According to RPBE on r2SCAN geometries, iridium on a lattice site in Ta (Im-3m, no. 229) (remark: not checked against measurements) has a heat of solution of Ir from bulk iridium of -1.80 eV.